| formula | space group | case | functional | remark | result |
|---|---|---|---|---|---|
| HfNi6Ge6 (10-11) surface | P6/mmm, no. 191 | 3.8 Å film | BEEF-vdW | - | workfunction 4.80 eV |
| BaRhPtIn2 | P4/nmm, no. 129 | - | PET-OMat-S (machine-learned potential) | - | second-order elastic constant C44 15.16 GPa; Hill-averaged Poisson ratio 0.378; longitudinal wave velocity of the polycrystalline aggregate 3.250 km/s; aggregate shear-wave velocity VS 1.440 km/s; elastic-constant Debye temperature TD 165.9 K |
| InGaAl2P4 | I-42m | - | r2SCAN | - | unit cell dimension a 5.585 Å; c-axis length 11.10 Å |
| PbBi2S4 | R-3m, no. 166 | isolated sheet, 1 layer | HSE06 | - | CBM depth below vacuum 5.13 eV |
| MnFe5PtPd | Amm2, no. 38 | - | r2SCAN | - | density of electronic states g(E) within roughly 0.4 eV on either side of the Fermi level 0.621 states/eV per atom; spin polarization P close to the Fermi level -54.74 %; maximum local spin moment 3.824 μ_B |
| Sr4YTe5 (110) surface | I4/m, no. 87 | 14.5 Å film | r2SCAN | - | mean nearest-neighbour distance 3.181 Å; slab thickness between the outermost nuclei 13.11 Å; shortest interatomic distance 3.113 Å |
| La2HfO5 | Cmcm, no. 63 | Y_{La}, 1 in 8 | r2SCAN | - | computed widest DOS gap near the Fermi level EF 4.034 eV; computed energy separation between the highest filled and lowest empty states 4.034 eV |
| VNbO4 (001) surface | P2/c, no. 13 | 7.5 Å film | MACE-MPA-0 (machine-learned potential) | - | surface energy 1.05 J/m² |
| Mg5SSe4 (010) surface | Immm, no. 71 | 5.4 Å film | HSE06 | - | surface energy 0.30 J/m² |
| MgZrSb (001) surface | I4/mmm, no. 139 | 22.1 Å film | HSE12s+SOC | doubtful: it includes the strain energy of another functional's geometry | surface energy 0.54 J/m² |
| Mg2SeTe (11-20) surface | R-3m, no. 166 | 12.1 Å film | SCAN | - | CBM depth below vacuum 3.70 eV |
| CuCo2As2O8 | P-1 | (001) surface, 12.4 Å film | r2SCAN | - | maximum local spin moment 2.641 μ_B |
| CsCOF3 | P2_1/c, no. 14 | - | BEEF-vdW | - | computed widest DOS gap near the Fermi level EF 5.849 eV; computed energy separation between the highest filled and lowest empty states 5.849 eV |
| CdHgSSe (11-20) surface | P3m1, no. 156 | 10.6 Å film | HSE06 | - | CBM depth below vacuum 4.30 eV |
| Zr6Al2P | P-62m | neutral Zr vacancy (11-fold site), 27-atom cell | HISS+SOC | - | density of electronic states g(E) within roughly 0.4 eV on either side of the Fermi level 0.581 states/eV per atom |
| Zn5S2SeTe2 (11-20) surface | R3m, no. 160 | 6.0 Å film | HISS+SOC | - | E_vac − E_VBM 6.25 eV |
| TiPSe | Immm, no. 71 | - | PBEsol | - | density of electronic states g(E) within roughly 0.2 eV on either side of the Fermi level 0.146 states/eV per atom; modulus of rigidity (Hill average) 93.52 GPa; polycrystalline Young's modulus (Hill) 224.7 GPa; Hill-averaged Poisson ratio 0.201; longitudinal wave velocity of the polycrystalline aggregate 6.775 km/s; aggregate shear-wave velocity VS 4.144 km/s |
| PdNi2Au3Sn6 | P-3m1 | (10-10) surface, 7.1 Å film | PBEsol | - | workfunction 4.26 eV |
| SiSe2 | P2_1/c, no. 14 | Ir_{Si} (site 2 of 2), 1 in 8 | BEEF-vdW | doubtful | net μ_spin per cell 1 μ_B |
| HfTaNb6 | Amm2, no. 38 | V_{Nb}^× (site 4 of 4), 32-atom cell | PBEsol | - | density of electronic states g(E) within roughly 0.4 eV on either side of the Fermi level 1.330 states/eV per atom |
| FePt2 | I4/mmm | (001) surface, 22.6 Å film | HSE12s | doubtful | workfunction 5.23 eV |
| SrSnS2 | Pmn21 | (010) surface, 11.8 Å film | PBEsol | - | CBM depth below vacuum 2.31 eV |
| Ru9Ir5 | P3m1, no. 156 | - | r²SCAN+rVV10 | - | density of electronic states g(E) within roughly 0.4 eV on either side of the Fermi level 0.839 states/eV per atom |
| In7Al28As12S2Sb21 | P1, no. 1 | close pair | PBEsol | - | computed energy separation between the highest filled and lowest empty states 0.071 eV |